Simulation summary

r2SCAN gives Pd5Cu (space group C2/m, monoclinic) a single-crystal elastic constant C46 of -21.8 GPa.